Simulation summary

crystal  symmetry  system  theory  remark  conduction-band effective mass [m₀]
CsF₃Mg  Pm3̄m, no. 221  -  PBE+D3(BJ)  -  0.44
GeHfO₈Si₂  P222₁, no. 17  -  GGA-PBEsol  -  0.43
Al₃BiO₆  R3, no. 146  -  revPBE  -  0.61
ordered Hf₀.₇₅Zr₀.₂₅O₂  Cmmm, no. 65  at 15 GPa  GGA-PBEsol  doubtful  0.81
Al3As2Sb  C2221  -  r²SCAN  doubtful  0.32
LaYCr2O6  R3  -  r2SCAN+rVV10  doubtful  1.00
Hf2ZrS2Se4  -  sheet  r²SCAN  doubtful  0.44
Be₃O₄Zn  Amm2, no. 38  +3.6% shear strain between [001] and [010]  RPBE  -  0.46
InN₃Y₂  P3̄m1, no. 164  -  GGA-PBE  -  0.43
C₂MgN₄Sn  C2/m, no. 12  -  GGA-PBE  -  0.35
ordered Al₀.₂₅Ga₀.₇₅BNP  P6̄m2, no. 187  +3% biaxial strain in the (0001) plane, other dimensions held  optB88-vdW  -  0.12
GeSiO4  Cmmm  +1.6% uniaxial strain along [100]  GLLB-SC  -  0.38